Simulation summary

Formula, Space group, Case, Method, Remark, Si–Se nearest-neighbour bond length for charge +4 [Å]
ordered Mg0.5Zn0.5Se, "P-4m2, tetragonal", "silicon interstitial, alloy with an ordered atomic arrangement", DD-RSH-CAM, the guest may have taken a host atom's site, 2.27